Computed values

The (100) surface plane of monoclinic ordered TiSi0.5Ge1.5 (C2) (slab thickness = 8.6 Å) was studied in LDA, where its calculated bandgap equals 0.00 eV. A sheet of 2H beta-gallium monoselenide (1-layer) was studied in LDA, where its cleavage energy E_cl equals 0.14 J m⁻². The (100) surface plane of orthorhombic CdMnS2 (Pmn21) (slab thickness = 8.2 Å) was studied in PBE, where its surface energy σ equals 0.37 J m⁻². Within PBE, monoclinic ordered Zr0.5Ti0.5O2 (P21) is found to have an atomic volume of 11.0 Å^3/atom. Within LDA, the (11-20) surface plane of rhombohedral V2CO (R-3m) (slab thickness = 5.8 Å) is found to have a near-Fermi-level density of states (DOS, window half-width ≈ 0.2 eV) of 0.714 states/eV per atom. The (100) surface plane of orthorhombic copper silver sulfide (Cmcm) (slab thickness = 7.8 Å) was studied in HSE06, where its conduction band minimum below the vacuum level equals 3.79 eV. Within PBE, the (10-10) surface plane of B4 zinc monoxide (slab thickness = 11.4 Å) is found to have a conduction band minimum below the vacuum level of 4.90 eV. Experimentally, it has an electron affinity of 4.6 eV (single crystal, (10-10) face, sputtered and annealed, extrapolated to time zero after annealing, ARUPS). Within WC, a neutral Cd vacancy in a sheet of CdCl2 (36-atom cell) is found to have an E_vac − E_F of 7.99 eV. The (010) surface plane of orthorhombic ordered Sc0.6In0.4N (Immm) (slab thickness = 6.9 Å) was studied in PBE, where its calculated bandgap equals 1.21 eV. Within PBE, a neutral Fe interstitial in barium monoferrite (BaFe2S4) (I4/m) (28-atom cell) is found to have a total magnetization of the cell of 2 Bohr magnetons and a maximum atom-resolved spin moment of 2.622 Bohr magnetons. A sheet of BiSb3Se2Te2S2 was studied in PW91 (remark: doubtful: it includes the strain energy of another functional's geometry), where its ΔE_mix vs. isostructural 2D BiSb3Se2Te4 and 2D BiSb3Se2S4 equals -3.035 meV per atom. orthorhombic Mg3Cu2Ag3 (C222) was studied in LDA, where its near-Fermi-level density of states (DOS, window half-width ≈ 0.4 eV) equals 0.271 states/eV per atom and its energy of mixing ΔE_mix (reference states: Mg3Cu5 and Mg3Ag5, both in space group C222) equals 21.25 meV per atom. Within PBE0, Ti substituting for Sc in LiScCoH5 (P4/nmm) (1 in 4) is found to have a calculated max. energy gap near E_F of 0.336 eV, a calculated energy separation between the highest filled and lowest empty states of 0.000 eV and a maximum atom-resolved spin moment of 0.444 Bohr magnetons. The (11-20) surface plane of CuPt-ordered GaP0.5As0.5 (R3m) (slab thickness = 7.8 Å) was studied in PBEsol, where its calculated smallest direct gap equals 1.585 eV. Experimentally, GaP0.5As0.5 (alloy, F-43m) has a smallest direct gap of 2.04 eV (polycrystal, 1e+17 carriers per cm³, 300 K, electroreflectance). The (110) surface plane of orthorhombic ZrTaSi4 (F222) (slab thickness = 6.4 Å) was studied in PBEsol, where its surface energy σ equals 2.54 J m⁻². rhombohedral BiAsSeTe2 (R3m) was studied in PBE+D3(BJ), where its unit cell dimension a equals 4.119 angstrom and its length of lattice vector c equals 28.82 angstrom. Within PBE, Cu_Fe in tetragonal elemental iron (I4/mmm) (1-in-32 replacement) is found to have a near-Fermi-level density of states (DOS, window half-width ≈ 0.4 eV) of 1.296 states/eV per atom, a spin polarization near E_F of 1.22 %, a total magnetization of the cell of 2.452 Bohr magnetons and a maximum atom-resolved spin moment of 1.826 Bohr magnetons. Within PET-OMat-S (machine-learned potential), Si substituting for P in In4N3P (P-43m) (1 in 4) is found to have a ΔE_sub of 2.22 eV. Within GLLB-SC, rhombohedral PbHgSe2 (R3m) is found to have an electron band mass of 0.28 m0. monoclinic Cd2ZnSTe2 (Cm) was studied in PBE0@PBE, where its calculated bandgap equals 2.08 eV. Within PBEsol, the (001) surface of KF (Fm-3m) (5.3 Å film) is found to have a calculated bandgap of 5.17 eV. In the lab, bulk KF (Fm-3m) shows a band gap of 11.0 eV. BiTe (P-3m1) was studied in HSE03 (remark: doubtful: the step to a band edge, which was taken from another method's bands, may not hold here), where its calculated energy separation between the highest filled and lowest empty states equals 0.000 eV. Within PBE, the (100) surface plane of tetragonal hafnium(IV) oxide (P42/nmc) (slab thickness = 21.6 Å) is found to have a conduction band minimum below the vacuum level of 1.93 eV. In the lab, HfO2 (phase not stated) shows an electron affinity of 2.5 eV. The (11-20) surface of CuFe (R-3m) (8.7 Å film) was studied in PBEsol, where its E_vac − E_F equals 4.36 eV. Within PBEsol, a (100) film of CeFeSi (~8 Å thick, indexed on the ordered crystal's axes, outermost Si replaced by Al) is found to have a calculated bandgap of 0.00 eV. Ge_i^{0} in orthorhombic ordered Ge0.25Si0.75 (Pmma) (Si-rich limit, 32-atom supercell) was studied in PBEsol (remark: doubtful: a label or description may not fit the structure that was computed), where its E_f equals 3.15 eV. Within PBEsol, the (100) surface plane of monoclinic tungsten diphosphide (slab thickness = 11.1 Å) is found to have a mean NN distance of 2.402 angstrom, a film thickness t from the outermost nuclear positions of 9.404 angstrom and a shortest interatomic distance of 2.233 angstrom. Within HSE06@PBE, a sheet of SnSSe (Cm) (1 layer) (remark: doubtful) is found to have an ionization potential of 6.67 eV. A (0001) film of cadmium metastannate (~15 Å thick, indexed on the ordered crystal's axes, outermost Cd replaced by Sr) was studied in WC, where its calculated bandgap equals 1.68 eV. Within PBEsol+D3(BJ), Hg_Al in trigonal ordered Ga0.75Al0.25As (P3m1) (1-in-4 replacement) (remark: doubtful: it includes the strain energy of another functional's geometry) is found to have a ΔE_sub of 1.76 eV. Within PET-MAD-S 1.6+D3(BJ) (machine-learned potential), trigonal K2NaCl3 (P-3m1) is found to have an atomic volume of 27.0 Å^3/atom. As_Se (next to 3 Cd and 1 Zn) in trigonal ordered Cd0.5Zn0.5Se (P3m1) (1-in-18 replacement) was studied in WC (remark: doubtful: the moment doesn't fit the electron count, so bands are partly filled on this k-mesh), where its total magnetization of the cell equals 0.504 Bohr magnetons and its maximum atom-resolved spin moment equals 0.198 Bohr magnetons.